DFT results

When ZnMg3O4 (C2/m, monoclinic) is calculated with DFT (r2SCAN), the a is 17.95 Å, the unit cell dimension b is 3.480 Å and the lattice parameter c is 6.014 Å.
When WIrO6 (Fm-3m) is calculated with DFT (r2SCAN), the a is 7.532 Å.
When Sn2Mg2P3As (C2, monoclinic) is calculated with DFT (r2SCAN), the a is 13.02 Å, the unit cell dimension b is 5.931 Å and the lattice parameter c is 5.964 Å.
When Al3Ti10Sb3 (P-62m, hexagonal) is calculated with DFT (r2SCAN), the a is 7.867 Å and the lattice parameter c is 5.302 Å.
We ran DFT (r2SCAN) on Pd3Pt3Rh (R-3, rhombohedral) and found that its a is 7.308 Å, its lattice parameter c is 13.51 Å, its density is 16.06 g/cc, its ⟨dNN⟩ is 2.725 Å and its smallest interatomic separation is 2.720 Å.
When Pt_Li in Li2NaAsO4 (Pmn21, orthorhombic) (25% Pt doping) is calculated with DFT (r2SCAN), the a is 7.166 Å, the unit cell dimension b is 5.146 Å, the lattice parameter c is 5.279 Å, the mean dopant-site bond length (CN = 4) is 2.321 Å and the relative change in volume per atom is 6.849 %.
We ran DFT (r2SCAN) on Sr_Ba (7-fold site) in orthorhombic Ba2SiO4 (substituted fraction x = 1/8) and found that its a is 7.480 Å, its unit cell dimension b is 5.781 Å, its lattice parameter c is 10.16 Å, its mean dopant-site bond length (CN = 7) is 2.644 Å and its relative change in volume per atom is -1.831 %.
In experiments on IrP3 (Im-3), a = 8.015 Å (skutterudite, 298 K). We ran DFT (r2SCAN) on skutterudite IrP3 and found that its a is 8.043 Å.
When Na_Nb in fergusonite NbYO4 (substituted fraction x = 1/4) is calculated with hybrid DFT (HSE06), the a is 7.713 Å, the unit cell dimension b is 11.18 Å, the lattice parameter c is 5.388 Å, the mean dopant-site bond length (CN = 4) is 2.231 Å and the relative change in volume per atom is 4.118 %.
When Pd_Ni in NiIr3 (P4/mmm, tetragonal) (substituted fraction x = 1/8) is calculated with DFT (r2SCAN), the a is 2.705 Å, the lattice parameter c is 7.361 Å, the mean dopant-site bond length (CN = 12) is 2.670 Å and the relative change in volume per atom is 1.157 %.
When HgCd3SeTe3 (Cm, monoclinic) is calculated with hybrid DFT (HSE06), the a is 15.15 Å, the unit cell dimension b is 4.578 Å, the lattice parameter c is 7.906 Å, the density is 6.149 g/cc, the ⟨dNN⟩ is 2.752 Å and the conventional unit cell angle β is 100.2 deg.
We ran DFT (r2SCAN) on Cu_Hg (site 3 of 5) in Hg5CdTe6 (P1, triclinic) (substituted fraction x = 1/10) and found that its a is 4.579 Å, its unit cell dimension b is 7.963 Å, its lattice parameter c is 12.20 Å, its mean dopant-site bond length (CN = 4) is 2.595 Å and its relative change in volume per atom is -3.378 %.